First-principles data

Task: estimate the r2SCAN-D4//ωB97X-D3(BJ) result for the gas-phase dissociative ionization e⁻ + Et2S2 → CH3CHSSCH2CH3 + H⁺ + 2 e⁻ (parent molecule: diethyl disulfide) (remark: not checked against measurements).
Answer: reaction threshold energy from thermochemistry at 0 K 17.33 eV

Q: What does ωB97M-V//ωB97X-D3(BJ) give for the gas-phase dissociative ionization e⁻ + C6F12O → CF3CFC(O)CF2CF3⁺ (rearranged) + CF3 + 2 e⁻ (parent molecule: perfluoro(2-methyl-3-pentanone))?
A: The reaction threshold energy from thermochemistry at 0 K is 13.08 eV.

Q: What does r2SCAN-D4//ωB97X-D3(BJ) give for gas-phase negative ion formation via e⁻ + CF$_{2}$Cl → CF$_{2}$ + Cl⁻ (remark: not checked against measurements)?
A: The reaction threshold energy from thermochemistry at 0 K is -1.11 eV.

Task: estimate the B2GP-PLYP-D3(BJ)//ωB97X-D3(BJ) result for the gas-phase ion-pair formation e⁻ + Ti(vinyl)(OMe)3 → Ti(vinyl)(OMe)2⁺ (rearranged) + OCH3⁻ + e⁻ (remark: not checked against measurements).
Answer: reaction threshold energy from thermochemistry at 0 K 9.10 eV

Q: What does ωB97M-V//ωB97X-D3(BJ) give for the gas-phase dissociative electron attachment e⁻ + Zr(NEtMe)3 → Zr(NEtMe)2 + NEtMe⁻ (remark: not checked against measurements; a ground state's spin is unsure; spin-contaminated)?
A: The reaction threshold energy from thermochemistry at 0 K is 3.23 eV.

Q: What does r2SCAN-D4//ωB97X-D3(BJ) give for the gas-phase dissociative electron attachment e⁻ + GeHMe3 → GeHMe2⁻ + CH3 (remark: not checked against measurements)?
A: The reaction threshold energy from thermochemistry at 0 K is 1.94 eV.

Q: What does CCSD(T)//ωB97X-D3(BJ) give for the gas-phase dissociative ionization e⁻ + SeOBr2 → SeOBr + Br⁺ + 2 e⁻ (remark: not checked against measurements)?
A: The reaction threshold energy from thermochemistry at 0 K is 13.34 eV.

Q: What does B2GP-PLYP-D3(BJ)//ωB97X-D3(BJ) give for the gas-phase dissociative ionization e⁻ + InH3(SMe2) → InH3 + Me2S⁺ + 2 e⁻ (remark: not checked against measurements)?
A: The reaction threshold energy from thermochemistry at 0 K is 9.22 eV.

Q: What does r2SCAN-D4//ωB97X-D3(BJ) give for the gas-phase ion-pair dissociation e⁻ + SeO$_{2}$(OH) → SeO(OH)⁺ + O⁻ + e⁻ (remark: not checked against measurements)?
A: The reaction threshold energy from thermochemistry at 0 K is 10.35 eV.

Task: estimate the B2GP-PLYP-D3(BJ)//ωB97X-D3(BJ) result for the electron-attachment-induced fragmentation of vapor-phase HfF$_{2}$ into HfF⁻ and neutral F (remark: not checked against measurements; the spin-orbit correction may lower a closed shell slightly too much).
Answer: reaction threshold energy from thermochemistry at 0 K 6.71 eV

Task: estimate the ωB97M-V//ωB97X-D3(BJ) result for the gas-phase dissociative electron attachment e⁻ + AlH2(nPr) → AlH2 + nPr⁻ (remark: not checked against measurements).
Answer: reaction threshold energy from thermochemistry at 0 K 3.42 eV

Q: What does r2SCAN-D4//ωB97X-D3(BJ) give for the reaction CHF$_{2}$CF$_{2}$(g) + e⁻ → CHF$_{2}$⁻(g) + CF$_{2}$(g) (parent molecule: 1,1,2,2-tetrafluoroethyl radical) (remark: not checked against measurements)?
A: The reaction threshold energy from thermochemistry at 0 K is 2.00 eV.